Relaxed structures from a DFT study of these cases:
- bis(ethylcyclopentadienyl)ruthenium adsorbed on a full inhibitor layer of (dimethylamino)trimethylsilane (bound by SiMe3(NMe2) + H* → SiC3H9* + C2H7N; 2.7 per nm²) on amorphous MoO3 with 4.1 OH per nm² (a model of molybdenum's native oxide)
- the reaction Ru(EtCp)2 → C14H17Ru* + H* (by C-H scission, and then H2O leaves to the gas; Ru(EtCp)2 = bis(ethylcyclopentadienyl)ruthenium) at a full inhibitor layer of (dimethylamino)trimethylsilane (bound by SiMe3(NMe2) + H* → SiC3H9* + C2H7N; 2.7 per nm²) on amorphous MoO3 with 4.1 OH per nm² (a model of molybdenum's native oxide)
- the reaction O-H* + Ru(EtCp)2 → O-Ru(EtCp)* + EtCpH (Ru(EtCp)2 = bis(ethylcyclopentadienyl)ruthenium) at a full inhibitor layer of (dimethylamino)trimethylsilane (bound by SiMe3(NMe2) + H* → SiC3H9* + C2H7N; 2.7 per nm²) on amorphous MoO3 with 4.1 OH per nm² (a model of molybdenum's native oxide)
- the reaction O-[C3H9Si]* + Ru(EtCp)2 → O-Ru(EtCp)* + [C3H9Si]EtCp (Ru(EtCp)2 = bis(ethylcyclopentadienyl)ruthenium) at a full inhibitor layer of (dimethylamino)trimethylsilane (bound by SiMe3(NMe2) + H* → SiC3H9* + C2H7N; 2.7 per nm²) on amorphous MoO3 with 4.1 OH per nm² (a model of molybdenum's native oxide)
- bis(ethylcyclopentadienyl)ruthenium adsorbed on a full inhibitor layer of (dimethylamino)trimethylsilane (bound by SiMe3(NMe2) + H* → SiC3H9* + C2H7N; 2.7 per nm²), less one molecule per cell, on amorphous MoO3 with 4.1 OH per nm² (a model of molybdenum's native oxide)
- the reaction Ru(EtCp)2 → C14H17Ru* + H* (by C-H scission; Ru(EtCp)2 = bis(ethylcyclopentadienyl)ruthenium) at a full inhibitor layer of (dimethylamino)trimethylsilane (bound by SiMe3(NMe2) + H* → SiC3H9* + C2H7N; 2.7 per nm²), less one molecule per cell, on amorphous MoO3 with 4.1 OH per nm² (a model of molybdenum's native oxide)
- the reaction O-H* + Ru(EtCp)2 → O-Ru(EtCp)* + EtCpH (Ru(EtCp)2 = bis(ethylcyclopentadienyl)ruthenium) at a full inhibitor layer of (dimethylamino)trimethylsilane (bound by SiMe3(NMe2) + H* → SiC3H9* + C2H7N; 2.7 per nm²), less one molecule per cell, on amorphous MoO3 with 4.1 OH per nm² (a model of molybdenum's native oxide)
- the reaction O-[C3H9Si]* + Ru(EtCp)2 → O-Ru(EtCp)* + [C3H9Si]EtCp (Ru(EtCp)2 = bis(ethylcyclopentadienyl)ruthenium) at a full inhibitor layer of (dimethylamino)trimethylsilane (bound by SiMe3(NMe2) + H* → SiC3H9* + C2H7N; 2.7 per nm²), less one molecule per cell, on amorphous MoO3 with 4.1 OH per nm² (a model of molybdenum's native oxide)

They can include metastable forms and reference structures, such as a clean host or a free molecule. Learned potentials proposed many of the starting structures, and made any amorphous part.

A slab (C23H48Mo24O75RuSi3), relaxed in r2SCAN+rVV10 with the first 43 atoms held:
174
Lattice="13 0 0 -6.5 11.2583 0 0 0 32.5" pbc="T T F"
O -2.151 4.494 6
O -0.95 9.185 7.229
O 8.567 1.091 7.396
Mo -2.117 4.834 7.626
O -1.539 6.527 7.747
O 6.435 5.624 7.984
O 9.152 5.327 8.115
O -0.499 4.087 8.322
O 10.257 3.019 8.43
O 5.813 8.746 8.506
O 2.169 2.164 8.592
O 3.189 4.625 8.637
Mo -1.074 8.255 8.609
O 0.763 7.199 8.722
Mo 8.963 1.84 8.828
O 2.924 8.847 8.979
O 7.749 3.328 9.081
Mo 7.602 5.463 9.164
O -2.623 8.65 9.317
O 4.824 2.537 9.488
Mo 2.947 3.269 9.6
O 0.022 9.267 9.84
O 9.829 0.616 9.915
O -0.38 1.605 9.937
O 7.693 7.056 9.885
Mo 1.635 8.255 9.87
Mo -0.291 3.282 9.985
O -5.095 9.765 10.029
O 7.378 1.193 10.089
Mo 6.277 8.704 10.109
O -2.503 11.09 10.23
Mo 6.331 2.698 10.397
O 1.331 3.843 10.587
O 6.424 4.612 10.554
O -1.199 6.78 10.633
O 5.244 7.024 10.683
O 5.21 9.742 10.908
Mo -3.538 9.984 10.949
O 9.081 5.018 10.977
O -1.529 3.874 11.064
O 2.178 7.141 11.236
O 3.85 4.557 11.278
O 2.118 9.838 11.312
O 2.998 2.003 11.389
Mo 9.065 0.274 11.638
O 9.098 2.4 11.709
Mo 4.907 5.755 11.883
O -2.657 8.636 12.014
O 6.014 2.466 12.084
Mo 9.703 4.037 12.257
Mo -1.504 7.231 12.26
O 7.337 8.429 12.307
O -4.11 10.893 12.352
O 10.363 0.183 12.679
O 0.157 7.69 12.811
O 7.568 0.565 12.905
O 0.84 2.033 13.031
O -2.201 5.779 12.951
Mo 2.732 1.648 13.073
O 6.045 5.035 13.097
O 3.949 6.712 13.072
Mo 1.998 7.081 13.186
O 4.558 0.66 13.498
O 11.106 3.13 13.544
O 8.543 4.343 13.625
O 3.382 3.038 13.77
O 1.569 5.572 13.8
Mo 6.239 1.151 13.949
Mo 7.279 8.484 14.047
Mo -0.513 2.284 14.277
O 2.219 8.229 14.449
O 7.328 6.783 14.576
O -1.829 8.004 14.58
O 5.828 9.347 14.583
Mo 7.034 4.9 14.747
O 2.203 0.724 14.884
O 6.41 2.875 14.882
O -4.325 9.131 14.95
H -2.217 10.64 14.897
O 11.995 0.761 14.965
H 2.902 9.532 14.959
O 3.385 10.343 15.308
O 6.502 0.268 15.353
O 0.114 3.258 15.533
H 3.465 3.405 15.695
H 0.72 6.582 15.727
H 6.134 2.772 15.846
H -0.831 4.649 15.832
O -2.384 10.38 15.822
O 5.585 5.335 15.935
O -1.53 5.307 16.052
Mo -2.498 8.296 16.133
O 8.087 4.625 16.243
Mo 4.958 10.337 16.222
Mo -4.294 11.016 16.403
O -3.495 6.917 16.463
C 3.703 3.877 16.631
H 2.24 6.624 16.621
O 10.226 2.964 16.659
C 1.165 6.451 16.708
O -6.04 10.633 16.651
Mo 9.916 4.622 16.839
C 4.727 4.876 16.83
H 1.011 5.412 17
O 4.872 8.87 17.034
H 7.587 1.885 17.095
H 1.398 9.749 17.21
O -1.107 8.098 17.29
H 5.441 0.315 17.572
O 11.022 0.253 17.551
O 2.544 0.907 17.58
O -3.645 9.441 17.587
C 6.913 1.962 17.936
C 2.992 3.758 17.851
Si 0.398 7.606 17.922
H 2.144 3.117 18.021
C 1.386 9.168 18.137
C 5.807 1.099 18.218
Ru 5.092 3.191 18.18
C 4.671 5.329 18.2
H 5.685 7.18 18.173
H 2.422 8.905 18.372
H 0.546 1.57 18.502
O 9.946 4.893 18.52
H -0.665 2.854 18.626
C 3.584 4.632 18.807
C 5.567 6.331 18.851
H 1.003 9.808 18.934
C 7.053 2.87 19.032
H 6.563 5.9 18.972
Si 11.292 0.723 19.142
C -0.298 1.932 19.088
H 7.79 3.655 19.122
H -3.91 6.867 19.29
H 7.547 7.72 19.333
Si -3.634 9.332 19.275
H 9.674 2.554 19.411
H -1.233 10.028 19.388
C 5.288 1.466 19.494
H -0.798 6.097 19.487
C 0.14 6.661 19.514
H -5.556 10.878 19.54
H 0.951 5.93 19.581
H 5.674 9.67 19.556
H 8.891 0.988 19.707
C -4.433 7.726 19.713
C 9.807 1.564 19.844
H 3.271 4.737 19.835
H 2.428 0.419 20.013
H 4.447 1.01 19.991
C 6.065 2.553 20.013
H -1.486 8.402 20.027
C -1.909 9.4 19.964
C -4.602 10.726 20.034
H 0.059 2.17 20.093
H 4.054 7.281 20.079
C 5.033 10.383 20.074
C 5.031 6.804 20.196
H 4.053 9.913 20.197
H 0.16 7.268 20.419
H 5.702 7.53 20.655
H 8.527 7.603 20.799
H 9.969 1.689 20.919
H 4.915 5.973 20.895
H -1.955 9.805 20.98
H -4.804 10.461 21.076
H 5.448 10.553 21.07
H 6.301 4.2 21.328
C 5.938 3.17 21.367
H 4.884 3.212 21.656
H 7.791 2.357 22.147
C 6.732 2.384 22.412
H 6.378 1.353 22.473
H 6.637 2.837 23.4

A slab (C9H30Mo24O75Si3), relaxed in r2SCAN+rVV10 with the first 43 atoms held:
141
Lattice="13 0 0 -6.5 11.2583 0 0 0 27.5" pbc="T T F"
O -2.151 4.494 6
O -0.95 9.185 7.229
O 8.567 1.091 7.396
Mo -2.117 4.834 7.626
O -1.539 6.527 7.747
O 6.435 5.624 7.984
O 9.152 5.327 8.115
O -0.499 4.087 8.322
O 10.257 3.019 8.43
O 5.813 8.746 8.506
O 2.169 2.164 8.592
O 3.189 4.625 8.637
Mo -1.074 8.255 8.609
O 0.763 7.199 8.722
Mo 8.963 1.84 8.828
O 2.924 8.847 8.979
O 7.749 3.328 9.081
Mo 7.602 5.463 9.164
O -2.623 8.65 9.317
O 4.824 2.537 9.488
Mo 2.947 3.269 9.6
O 0.022 9.267 9.84
O 9.829 0.616 9.915
O -0.38 1.605 9.937
O 7.693 7.056 9.885
Mo 1.635 8.255 9.87
Mo -0.291 3.282 9.985
O -5.095 9.765 10.029
O 7.378 1.193 10.089
Mo 6.277 8.704 10.109
O -2.503 11.09 10.23
Mo 6.331 2.698 10.397
O 1.331 3.843 10.587
O 6.424 4.612 10.554
O -1.199 6.78 10.633
O 5.244 7.024 10.683
O 5.21 9.742 10.907
Mo -3.538 9.984 10.949
O 9.081 5.018 10.977
O -1.529 3.874 11.064
O 2.178 7.141 11.236
O 3.85 4.557 11.278
O 2.118 9.838 11.312
O 2.997 2.048 11.45
Mo 9.005 0.262 11.623
O 9.043 2.459 11.712
Mo 4.909 5.756 11.878
O -2.643 8.643 12.023
O 5.966 2.455 12.057
Mo 9.64 4.045 12.309
Mo -1.496 7.238 12.252
O 7.379 8.244 12.278
O -4.101 10.884 12.351
O 10.313 0.23 12.656
O 0.169 7.697 12.807
O 7.515 0.523 12.855
O 0.774 1.927 13.049
O 6.116 5.09 13.046
O -2.184 5.799 12.964
Mo 2.674 1.693 13.126
O 3.924 6.667 13.08
Mo 1.961 6.981 13.199
O 11.06 3.138 13.51
O 4.532 0.789 13.583
O 8.555 4.409 13.62
O 1.484 5.455 13.71
O 3.204 3.092 13.887
Mo 6.245 1.213 13.965
Mo 7.233 8.399 14.001
Mo -0.589 2.27 14.298
O 5.909 9.497 14.318
O 2.175 8.01 14.561
O -1.793 8.062 14.592
O 6.528 2.889 14.652
O 6.953 6.793 14.721
O -4.31 9.014 14.839
O 2.17 0.712 14.913
Mo 6.643 4.798 14.906
H 2.945 9.323 14.899
H -2.226 10.773 15.043
O 11.813 0.831 15.111
O 3.431 10.166 15.149
O 6.491 0.254 15.323
O 0.106 3.254 15.47
O 5.157 4.983 15.635
H 0.354 6.271 15.85
O -2.473 10.417 15.917
H 9.346 2.036 15.994
Mo -2.646 8.346 16.043
Mo 4.975 10.162 16.129
O 7.778 4.835 16.292
O -3.54 6.867 16.346
H 1.147 9.528 16.286
O 10.546 4.123 16.41
H 8.582 0.527 16.474
Mo -4.379 11.072 16.453
O -6.121 10.622 16.561
O 5.048 8.575 16.673
C 8.915 1.498 16.84
H 1.764 6.064 16.876
C 0.686 6.241 16.889
H 8.039 2.038 17.197
O -1.355 8.135 17.335
Mo 9.45 4.955 17.38
H 0.208 5.375 17.354
C 1.2 9.321 17.353
O -3.924 9.365 17.495
O 2.364 0.978 17.633
H -0.84 2.525 17.623
H 2.25 9.226 17.638
O 4.382 11.004 17.619
H 7.158 7.185 17.73
Si 0.266 7.796 17.795
H 0.777 10.181 17.878
Si 10.143 1.175 18.2
H -2.07 6.751 18.247
C 11.626 2.246 18.532
O 8.877 3.871 18.553
O -2.524 5.968 18.603
C 7.429 7.35 18.775
Si -4.596 8.931 18.997
H 6.373 10.397 19.046
H -1.631 3.155 19.077
H -0.693 1.661 19.157
H 7.97 6.481 19.161
H 6.491 7.41 19.333
C 0.267 7.539 19.635
C -5.719 10.27 19.634
H 2.065 11.176 19.643
H -5.215 11.235 19.705
C 9.316 0.695 19.793
H -0.353 6.695 19.942
H 1.293 7.32 19.944
H -2.556 7.914 20.04
H 8.82 1.569 20.221
H -0.06 8.428 20.177
C -3.193 8.78 20.208
H -2.577 9.682 20.187
H 10.047 0.33 20.517
H 6.983 9.975 20.646
H -3.607 8.688 21.216

A slab (C23H48Mo24O75RuSi3), relaxed in r2SCAN+rVV10 with the first 43 atoms held:
174
Lattice="13 0 0 -6.5 11.2583 0 0 0 32.5" pbc="T T F"
O -2.151 4.494 6
O -0.95 9.185 7.229
O 8.567 1.091 7.396
Mo -2.117 4.834 7.626
O -1.539 6.527 7.747
O 6.435 5.624 7.984
O 9.152 5.327 8.115
O -0.499 4.087 8.322
O 10.257 3.019 8.43
O 5.813 8.746 8.506
O 2.169 2.164 8.592
O 3.189 4.625 8.637
Mo -1.074 8.255 8.609
O 0.763 7.199 8.722
Mo 8.963 1.84 8.828
O 2.924 8.847 8.979
O 7.749 3.328 9.081
Mo 7.602 5.463 9.164
O -2.623 8.65 9.317
O 4.824 2.537 9.488
Mo 2.947 3.269 9.6
O 0.022 9.267 9.84
O 9.829 0.616 9.915
O -0.38 1.605 9.937
O 7.693 7.056 9.885
Mo 1.635 8.255 9.87
Mo -0.291 3.282 9.985
O -5.095 9.765 10.029
O 7.378 1.193 10.089
Mo 6.277 8.704 10.109
O -2.503 11.09 10.23
Mo 6.331 2.698 10.397
O 1.331 3.843 10.587
O 6.424 4.612 10.554
O -1.199 6.78 10.633
O 5.244 7.024 10.683
O 5.21 9.742 10.908
Mo -3.538 9.984 10.949
O 9.081 5.018 10.977
O -1.529 3.874 11.064
O 2.178 7.141 11.236
O 3.85 4.557 11.278
O 2.118 9.838 11.312
O 3.013 2.05 11.446
Mo 8.992 0.263 11.62
O 9.046 2.475 11.707
Mo 4.912 5.751 11.888
O 5.961 2.44 12.053
O -2.592 8.691 12.065
Mo -1.484 7.258 12.241
Mo 9.649 4.048 12.302
O 7.531 8.216 12.288
O -4.1 10.882 12.351
O 10.328 0.251 12.616
O 0.163 7.702 12.827
O 7.535 0.547 12.864
O 0.761 1.906 12.981
O -2.213 5.865 13.002
Mo 2.694 1.729 13.127
O 6.092 5.102 13.075
O 3.893 6.642 13.091
Mo 1.939 6.9 13.194
O 11.077 3.179 13.499
O 8.571 4.411 13.628
O 1.411 5.363 13.608
O 4.485 0.874 13.654
O 3.133 3.177 13.849
Mo 6.252 1.229 13.985
Mo 7.322 8.405 13.995
Mo -0.6 2.216 14.216
O 5.952 9.483 14.237
O 2.115 7.846 14.623
O 6.585 2.847 14.673
O 7.093 6.805 14.756
H 2.817 9.158 14.815
O 2.079 0.815 14.929
O 11.696 0.77 14.947
Mo 6.743 4.839 14.921
O -1.618 8.308 14.89
O -4.243 8.995 14.925
O 3.331 10.027 14.941
O 6.468 0.196 15.308
H -2.263 11.079 15.297
O 0.09 3.112 15.46
O 5.337 4.988 15.791
Mo 4.861 10.117 15.918
H 9.258 2.16 16.049
O -2.574 10.703 16.143
Mo -2.665 8.643 16.161
O -2.288 4.442 16.325
O 8 4.831 16.334
H 1.051 9.489 16.323
O 5.03 8.559 16.526
O 6.727 10.729 16.478
Mo -4.567 11.253 16.508
H 8.275 0.821 16.635
O -3.358 6.994 16.599
C 8.841 1.701 16.95
Mo 9.566 5.233 17.232
H 1.39 7.979 17.168
C 1.218 9.048 17.307
H -0.658 1.956 17.352
H 8.141 2.402 17.406
O 4.201 10.958 17.392
H 5.978 0.436 17.636
O -4.176 9.57 17.573
O 2.029 1.177 17.699
H 2.134 9.483 17.715
O -1.55 8.553 17.751
Si 10.17 1.122 18.106
C 11.724 2.139 18.231
H 7.395 7.112 18.217
H -1.438 3.213 18.266
Si -0.231 9.367 18.405
H -1.819 7.047 18.489
C -0.596 11.184 18.596
O -2.054 6.101 18.7
O 9.086 4.257 18.826
H 5.685 9.561 18.866
H 4.908 0.113 18.999
H -0.692 1.85 19.107
Si -4.847 9.26 19.077
H 6.485 11.112 19.149
C 7.826 7.423 19.176
H 6.633 0.373 19.278
H 8.678 6.793 19.43
C 6.502 10.051 19.393
H 2.425 10.884 19.593
C 9.493 0.546 19.746
H -2.267 5.999 19.652
H 6.696 4.763 19.776
H 7.063 7.23 19.935
H 0.128 7.498 20.017
C 9.242 3.965 20.119
C 0.083 8.589 20.081
H -3.759 11.124 20.15
H 8.833 1.277 20.214
H -2.649 9.763 20.199
H 6.267 3.148 20.282
C -3.693 10.044 20.316
H 10.304 0.326 20.444
H -1.57 3.516 20.384
H 1.059 8.926 20.443
H 6.313 9.951 20.469
C 6.708 4.09 20.636
C 10.438 3.538 20.798
H -0.651 8.864 20.841
H -2.623 7.8 20.892
C 8.128 3.831 21.015
H -3.992 9.849 21.347
H 4.835 4.831 21.427
C 5.857 4.659 21.764
C -2.827 7.262 21.801
Ru 9.62 5.159 21.984
C 10.046 3.057 22.084
H 6.274 5.606 22.114
H 7.976 7.592 22.1
C 8.634 3.245 22.218
H -0.809 6.498 22.408
C -4.096 7.172 22.452
H 5.817 3.979 22.618
C -1.865 6.591 22.618
H 10.704 2.621 22.821
H 8.043 2.98 23.082
C 9.089 6.446 23.666
C -2.53 6.081 23.777
H 8.312 6.202 24.374
H -0.994 4.839 24.534
C -1.87 5.37 24.916
H 9.818 3.649 24.989
H -1.487 6.122 25.617
C 10.22 4.405 25.666
H 9.377 4.926 26.122
H -2.235 3.9 26.464

A slab (C23H48Mo24O75RuSi3), relaxed in r2SCAN+rVV10 with the first 43 atoms held:
174
Lattice="13 0 0 -6.5 11.2583 0 0 0 32.5" pbc="T T F"
O -2.151 4.494 6
O -0.95 9.185 7.229
O 8.567 1.091 7.396
Mo -2.117 4.834 7.626
O -1.539 6.527 7.747
O 6.435 5.624 7.984
O 9.152 5.327 8.115
O -0.499 4.087 8.322
O 10.257 3.019 8.43
O 5.813 8.746 8.506
O 2.169 2.164 8.592
O 3.189 4.625 8.637
Mo -1.074 8.255 8.609
O 0.763 7.199 8.722
Mo 8.963 1.84 8.828
O 2.924 8.847 8.979
O 7.749 3.328 9.081
Mo 7.602 5.463 9.164
O -2.623 8.65 9.317
O 4.824 2.537 9.488
Mo 2.947 3.269 9.6
O 0.022 9.267 9.84
O 9.829 0.616 9.915
O -0.38 1.605 9.937
O 7.693 7.056 9.885
Mo 1.635 8.255 9.87
Mo -0.291 3.282 9.985
O -5.095 9.765 10.029
O 7.378 1.193 10.089
Mo 6.277 8.704 10.109
O -2.503 11.09 10.23
Mo 6.331 2.698 10.397
O 1.331 3.843 10.587
O 6.424 4.612 10.554
O -1.199 6.78 10.633
O 5.244 7.024 10.683
O 5.21 9.742 10.908
Mo -3.538 9.984 10.949
O 9.081 5.018 10.977
O -1.529 3.874 11.064
O 2.178 7.141 11.236
O 3.85 4.557 11.278
O 2.118 9.838 11.312
O 3.004 2.058 11.495
Mo 9.018 0.26 11.629
O 9.061 2.462 11.717
Mo 4.893 5.767 11.883
O -2.651 8.635 12.015
O 5.969 2.426 12.052
Mo -1.484 7.245 12.249
Mo 9.648 4.05 12.306
O 7.421 8.222 12.291
O -4.092 10.884 12.362
O 10.343 0.218 12.639
O 0.178 7.747 12.757
O 7.565 0.54 12.883
O 6.097 5.086 13.028
O -2.153 5.795 12.974
O 3.928 6.702 13.09
Mo 2.738 1.691 13.175
O 0.838 2.007 13.192
Mo 1.997 7.142 13.214
O 11.099 3.11 13.492
O 4.551 0.76 13.644
O 8.571 4.421 13.62
O 3.291 3.081 13.938
Mo 6.285 1.213 14.005
O 1.52 5.719 13.976
Mo 7.256 8.41 14.003
O 5.977 9.588 14.307
Mo -0.547 2.387 14.39
O 2.242 8.378 14.378
O -1.72 8.069 14.532
O 6.508 2.871 14.657
O 6.931 6.82 14.747
H 2.925 9.691 14.847
Mo 6.586 4.838 14.893
O -4.241 8.864 14.893
O 2.188 0.669 14.971
H -2.165 10.848 15.098
O 11.952 0.937 15.246
O 3.462 10.485 15.154
O 6.566 0.256 15.37
O 0.024 3.485 15.551
O 5.157 5.015 15.719
Mo -2.552 8.382 15.975
O -2.402 10.449 15.96
O 10.298 3.836 16.118
Mo 5.009 10.191 16.079
O 7.805 4.803 16.303
O -3.251 6.732 16.411
O 4.839 8.562 16.432
H 9.165 1.571 16.53
H 1.37 9.79 16.501
Mo -4.341 11.018 16.496
O 6.941 10.461 16.602
H 1.815 8.133 16.923
Mo 9.49 4.984 17.033
H -0.789 4.874 17.269
H 7.089 7.26 17.3
O -1.202 8.168 17.314
C 1.495 9.095 17.331
O -3.821 9.305 17.498
H 8.106 0.688 17.631
C 8.896 1.44 17.581
O 2.348 0.917 17.698
H -1.171 6.344 17.657
O 4.551 10.932 17.689
H -0.911 2.489 17.751
H 6.394 2.866 17.759
O -1.392 5.401 17.822
H 8.476 2.375 17.949
H 2.303 9.464 17.968
H -0.863 11.239 17.96
H 3.977 3.314 18.088
H 6.106 4.543 18.152
Si -0.073 8.929 18.294
C 7.026 7.543 18.352
H 6.046 8.001 18.495
Si 10.377 0.923 18.572
C 6.069 3.534 18.568
C 11.695 2.221 18.735
O 8.913 4.843 18.835
C -0.741 10.585 18.826
C 4.636 3.186 18.947
Si -4.614 8.709 18.864
H 7.063 6.63 18.953
H -1.682 3.127 19.215
H -0.471 1.847 19.334
H 4.543 2.148 19.272
H -2.665 7.221 19.311
H -1.711 10.503 19.323
H -6.105 10.65 19.264
H 0.656 6.844 19.421
H -0.044 11.066 19.52
C 7.04 3.447 19.704
H 4.282 3.831 19.755
C 8.321 4.107 19.799
C 0.264 7.81 19.751
C -5.302 10.158 19.817
C -3.336 7.84 19.906
H -4.534 10.904 20.034
H 2.706 10.626 20.096
C 9.937 0.17 20.215
H -0.603 7.623 20.384
H 1.037 8.273 20.372
H 4.801 6.366 20.527
H -2.726 8.557 20.461
H -3.828 7.173 20.62
H 4.326 11.009 20.692
H 7.285 9.815 20.77
H 9.509 0.918 20.884
C 6.925 2.641 20.884
C 8.943 3.766 21.043
H 6.087 2.003 21.12
H 7.067 7.651 21.215
H 9.916 4.107 21.365
C 5.397 6.178 21.407
Ru 7.017 4.713 21.487
C 8.076 2.846 21.708
C 6.604 6.85 21.766
H 4.282 4.539 22.449
C 5.122 5.217 22.426
H 8.263 2.376 22.662
C 7.091 6.31 22.998
H -4.028 7.277 23.053
C 6.162 5.297 23.403
C 8.286 6.795 23.756
H 9.35 4.917 23.851
H 6.236 4.688 24.291
C 9.019 5.705 24.529
H 7.964 7.58 24.452
H -3.11 6.112 25.044
H 8.373 5.249 25.282

A slab (C9H30Mo24O75Si3), relaxed in r2SCAN+rVV10 with the first 43 atoms held:
141
Lattice="13 0 0 -6.5 11.2583 0 0 0 27.5" pbc="T T F"
O -2.151 4.494 6
O -0.95 9.185 7.229
O 8.567 1.091 7.396
Mo -2.117 4.834 7.626
O -1.539 6.527 7.747
O 6.435 5.624 7.984
O 9.152 5.327 8.115
O -0.499 4.087 8.322
O 10.257 3.019 8.43
O 5.813 8.746 8.506
O 2.169 2.164 8.592
O 3.189 4.625 8.637
Mo -1.074 8.255 8.609
O 0.763 7.199 8.722
Mo 8.963 1.84 8.828
O 2.924 8.847 8.979
O 7.749 3.328 9.081
Mo 7.602 5.463 9.164
O -2.623 8.65 9.317
O 4.824 2.537 9.488
Mo 2.947 3.269 9.6
O 0.022 9.267 9.84
O 9.829 0.616 9.915
O -0.38 1.605 9.937
O 7.693 7.056 9.885
Mo 1.635 8.255 9.87
Mo -0.291 3.282 9.985
O -5.095 9.765 10.029
O 7.378 1.193 10.089
Mo 6.277 8.704 10.109
O -2.503 11.09 10.23
Mo 6.331 2.698 10.397
O 1.331 3.843 10.587
O 6.424 4.612 10.554
O -1.199 6.78 10.633
O 5.244 7.024 10.683
O 5.21 9.742 10.907
Mo -3.538 9.984 10.949
O 9.081 5.018 10.977
O -1.529 3.874 11.064
O 2.178 7.141 11.236
O 3.85 4.557 11.278
O 2.118 9.838 11.312
O 3.018 2.053 11.472
Mo 9.006 0.26 11.62
O 9.045 2.455 11.711
Mo 4.91 5.755 11.885
O -2.685 8.617 11.991
O 5.965 2.434 12.053
Mo 9.66 4.037 12.29
Mo -1.498 7.246 12.251
O 7.283 8.261 12.311
O -4.089 10.889 12.36
O 10.324 0.227 12.639
O 0.165 7.723 12.789
O 7.52 0.505 12.863
O 0.805 1.99 13.044
O -2.169 5.802 12.97
Mo 2.694 1.689 13.144
O 6.095 5.072 13.073
O 3.927 6.679 13.077
Mo 1.972 7.057 13.211
O 11.1 3.165 13.479
O 4.543 0.77 13.644
O 8.587 4.423 13.606
O 1.504 5.574 13.845
O 3.245 3.076 13.914
Mo 6.271 1.189 13.996
Mo 7.152 8.402 14.035
Mo -0.561 2.297 14.29
O 5.787 9.425 14.406
O -1.848 8.13 14.47
O 2.204 8.19 14.48
O 6.582 2.866 14.63
O 6.958 6.775 14.739
O -4.369 9.032 14.838
O 2.095 0.721 14.947
Mo 6.718 4.78 14.911
H 2.841 9.574 14.887
O 11.898 0.79 15.011
H -2.285 10.842 15.043
O 3.316 10.418 15.146
O 6.553 0.264 15.373
O 0.103 3.241 15.508
O 5.299 4.913 15.773
O -2.526 10.445 15.905
Mo -2.663 8.366 15.952
Mo 4.845 10.331 16.147
O 10.176 3.187 16.219
O 7.979 4.762 16.181
O -3.449 6.819 16.255
Mo -4.452 11.03 16.458
O 6.811 10.557 16.601
O -1.322 5.373 16.678
O 4.717 8.764 16.733
H 1.306 9.977 16.702
Mo 9.906 4.76 16.799
H 1.783 8.286 16.934
H -1.073 6.258 16.981
H 6.649 7.496 17.21
O -1.285 8.242 17.163
C 1.408 9.179 17.438
O -3.937 9.277 17.436
H 8.565 1.944 17.5
O 10.843 0.059 17.582
O 2.303 0.881 17.688
H -1.046 2.759 18.126
H 7.462 6.324 18.247
C 7.027 7.324 18.216
H 2.166 9.484 18.166
H -0.95 11.179 18.204
Si -0.185 8.852 18.308
C 8.654 1.57 18.519
O 9.61 4.652 18.458
H 7.968 0.728 18.63
Si -4.74 8.596 18.771
Si 10.383 1.005 18.897
H 6.16 7.332 18.881
C -0.945 10.408 18.978
C -1.282 2.279 19.077
H 0.411 6.579 19.057
H 8.342 2.361 19.204
H 6.658 10.456 19.16
H -2.896 7.023 19.318
H -1.973 10.267 19.311
H -0.369 1.8 19.44
C 0.078 7.495 19.554
C -5.529 9.99 19.718
H -1.569 3.057 19.788
H -0.364 10.784 19.825
C -3.483 7.766 19.86
H -4.807 10.769 19.975
H -0.798 7.258 20.154
H 0.882 7.796 20.232
H 3.172 10.293 20.234
H -2.808 8.466 20.353
C 3.836 11.146 20.39
H -4.026 7.222 20.639
H 7.059 9.589 20.649
H 4.822 10.768 20.657
H 9.951 0.449 21.247
